At the LAK level, Sn2STe2Se (P2/m) (remark: doubtful: it includes the strain energy of another functional's geometry) shows a formation energy of -0.14 eV/atom. At the SCAN level, HfZr2S6(10-10) surface (P-3m1) (8.1 Å thick layer) shows a calculated smallest direct gap of 1.605 eV. According to SevenNet-l3i5 (machine-learned potential), MgZn2O3(100) surface (C2/m) (8.9 Å thick layer) has a surface energy of 1.57 J/m2. According to MACE-MPA-0 (machine-learned potential), La3ZnO4 (P-43m) has an elastic Debye temperature of 167.9 K. At the GGA-PBEsol level, S_i⁰ in WSSe (P-6m2) (24-atom supercell, elemental reference states) (remark: doubtful: it includes the strain energy of another functional's geometry) shows a formation energy of 2.67 eV. At the MACE-MPA-0 (machine-learned potential) level, TiNb(110) surface (I4_1/amd) (6.8 Å thick layer) shows a surface energy of 1.76 J/m2. At the GGA-PBEsol level, MgGeN2 (magnesium germanium nitride) (P3m1) shows a volume of 12.0 Å³/atom. According to GGA-PBEsol, Vac_O⁰ (site 4 of 4) in Ge3SiO8 (C2) (24-atom supercell, elemental reference states) (remark: doubtful: it includes the strain energy of another functional's geometry) has a formation energy of 3.16 eV. According to HSE06 hybrid DFT, Pb4SnTe5 (R-3m) has a calculated smallest direct gap of 0.985 eV. When Pb0.8Sn0.2Te (alloy, Fm-3m) is measured, the band gap is 0.21 eV (300 K, p-type, near-surface region, from extrapolation of capacitance curve, electrolyte capacitance-voltage). According to GGA-PBE, the (10-10) surface of wurtzite AlN (P63mc) (10.8 Å film) has an ionization potential of 5.63 eV. As measured, AlN (P63mc) has an ionisation energy of 9.5 eV (air-exposed epitaxial film, unchanged after sputter and anneal, synchrotron ARUPS). According to GGA-PBE, RuCuAl4(100) surface (I422) (6.0 Å thick layer) has a work function of 4.27 eV. According to DFT-LDA, Pb2SnS2Se(11-20) surface (P3m1) (4.3 Å thick layer) has an electron affinity of 3.58 eV.